First-principles data

1. 3C-SiC (F-43m), Mn on Si's site, net spin 4 μB at charge -1 and 5 μB at charge -2: HISS (remark: such values missed their lab check) vertical emission energy for radiative electron capture at charge state -1 0.10 eV, vertical optical transition energy for electron ionization at q = -2 0.82 eV, vertical photoluminescence energy for hole capture at charge -2 1.93 eV, Franck-Condon photoionization energy for hole release from charge -1 2.66 eV
2. alpha-aluminum oxide (R-3c), H-Mg pair (H_i–Mg_Al), μ_tot(q = +2) = 2 μB, μ_tot(q = +1) = 1 μB: hybrid DFT (HSE06) (remark: it has rearranged away from the named sites; one charge is never the lowest (negative U); such energies were too low in their lab check) vertical emission energy for radiative electron capture at charge state +2 6.36 eV, Franck-Condon photoionization energy for hole release from charge +2 1.76 eV
3. GaN (gallium nitride), interstitial Fe (Fe_i), μ_tot(q = +2) = 4 μB, μ_tot(q = +1) = 3 μB: hybrid DFT (HSE06) (remark: such energies were too low in their lab check) vertical emission energy for radiative electron capture at charge state +2 0.72 eV, vertical optical transition energy for electron ionization at q = +1 2.04 eV, vertical photoluminescence energy for hole capture at charge +1 1.17 eV, Franck-Condon photoionization energy for hole release from charge +2 2.49 eV
4. m-hafnia, vacancy-N pair (V_O–N_O), O sites: CN = 4 to Hf, d_avg = 2.20 Å, and CN = 4 to Hf, d_avg = 2.20 Å, M = 0 μB (q = -1), 1 μB (q = -2), metastable at q = -2: hybrid DFT (HSE06) (remark: the pair isn't bound at some charges; the host also self-traps holes; such energies were too low in their lab check) vertical photoluminescence energy for hole capture at charge -2 4.88 eV
5. diamond cubic Si (Fd-3m), Au on Si's site next to interstitial O, net spin 0 μB at charge +1 and 1 μB at charge 0: DFT (r2SCAN) (remark: such energies were too low in their lab check) vertical emission energy for radiative electron capture at charge state +1 0.57 eV, vertical optical transition energy for electron ionization at q = 0 0.70 eV, vertical photoluminescence energy for hole capture at charge 0 0.07 eV, Franck-Condon photoionization energy for hole release from charge +1 0.21 eV
6. AlN (aluminum nitride), H-Ti pair (H_i–Ti_Al), spin magnetic moments of 0 and 1 μB in charge states +2 and +1, respectively, metastable in charge state +1: hybrid DFT (HSE06) (remark: one charge is never the lowest (negative U); the pair isn't bound at some charges; such energies were too low in their lab check) vertical emission energy for radiative electron capture at charge state +2 1.68 eV, vertical optical transition energy for electron ionization at q = +1 3.42 eV, vertical photoluminescence energy for hole capture at charge +1 2.17 eV, Franck-Condon photoionization energy for hole release from charge +2 3.91 eV
7. β-gallium(III) oxide (C2/m), vacancy-Be pair (V_O–Be_Ga), Ga site with 4 O neighbours at a mean 1.84 Å and O site with 3 Ga neighbours at a mean 1.91 Å, magnetic moment 1 μ_B at q = 0 and 0 μ_B at q = -1, metastable configuration at q = -1: DFT (r2SCAN) (remark: one charge is never the lowest (negative U); the host also self-traps holes; such energies were too low in their lab check) vertical photoluminescence energy for hole capture at charge -1 1.15 eV
8. hexagonal lanthana (P-3m1), Ge incorporated on the La sublattice (Ge_La), spin magnetic moments of 1 and 0 μB in charge states 0 and -1, respectively, metastable in charge state 0: DD-r²SCAN (remark: one charge is never the lowest (negative U); such values missed their lab check) vertical emission energy for radiative electron capture at charge state 0 1.72 eV, vertical optical transition energy for electron ionization at q = -1 4.39 eV
9. Si2N2O (Cmc21), Cu on Si's site, net spin 4 μB at charge +1 and 3 μB at charge 0: DD-r²SCAN (remark: such values missed their lab check) vertical emission energy for radiative electron capture at charge state +1 5.60 eV, vertical optical transition energy for electron ionization at q = 0 7.54 eV, vertical photoluminescence energy for hole capture at charge 0 0.51 eV, Franck-Condon photoionization energy for hole release from charge +1 2.45 eV
10. ordered Hf0.5Zr0.5O2 (Pc), H-C pair (H_i–C_O), at an O site coordinated by 2 Hf and 2 Zr (mean distance 2.19 Å), magnetic moment 1 μB in charge state -2 and 0 μB in charge state -3, metastable configuration in charge state -2: hybrid DFT (HSE06) (remark: one charge is never the lowest (negative U); the host also self-traps holes; such energies were too low in their lab check) vertical photoluminescence energy for hole capture at charge -3 1.99 eV, Franck-Condon photoionization energy for hole release from charge -2 3.93 eV
11. cubic C (carbon) (Fd-3m), substitutional Zn dopant (Zn_C), μ_tot(q = +1) = 3 μB, μ_tot(q = 0) = 2 μB: DFT (r2SCAN) (remark: the spin is unsure; such energies were too low in their lab check) vertical emission energy for radiative electron capture at charge state +1 3.69 eV, vertical optical transition energy for electron ionization at q = 0 3.97 eV, vertical photoluminescence energy for hole capture at charge 0 0.39 eV, Franck-Condon photoionization energy for hole release from charge +1 0.67 eV
12. wurtzite ZnO (P63mc), Co on Zn's site, net spin 4 μB at charge +1 and 3 μB at charge 0: HISS (remark: such values missed their lab check) vertical emission energy for radiative electron capture at charge state +1 1.22 eV, vertical optical transition energy for electron ionization at q = 0 3.23 eV, vertical photoluminescence energy for hole capture at charge 0 0.23 eV, Franck-Condon photoionization energy for hole release from charge +1 2.24 eV